Simulation summary

formula & system & method & remark & result \\
\hline
methylated a-SiO2 (SiOCH model) with 2.8 Si-CH3 and 1.4 OH per nm² & reaction OH* + PhSH → SPh* + H2O (PhSH = benzenethiol), surface cell area 1.45 nm² & optB88-vdW//r2SCAN+rVV10 & not checked against measurements; one patch of a glass that a learned potential made; the slab may have a lower form & energy of the adsorbed products relative to the separated reactants 0.01 eV; ΔE_rxn (separated reactants → separated products) 0.40 eV; ΔE_rxn (separated reactants → separated products, surface annealed) 0.17 eV; energy of desorption of the volatile product 0.39 eV \\
CCHCHCCCHO + O → CCHCHCCCO + OH reaction with all species adsorbed on Mo(111) & - & optB88-vdW//rev-vdW-DF2 & not checked against measurements & surface reaction energy ΔE, each adsorbate in its own cell 0.40 eV \\
Ru(0001) (clean surface) & reaction HfI4 → HfI3* + I* at a full inhibitor layer of butanal (bound by butanal → C4H7O* + ½ H2; 3.8 per nm²), surface cell area 1.57 nm² & optB88-vdW//r2SCAN+rVV10 & not checked against measurements; the inhibitors move aside, over an unknown barrier & energy of the adsorbed products relative to the separated reactants -2.41 eV \\
the reaction Zn(C2H5)* + H* → Zn* + C2H6* on Ir(111) & - & optB88-vdW//rev-vdW-DF2 & this method puts whole depositions too far uphill & surface reaction energy ΔE, each adsorbate in its own cell -0.09 eV \\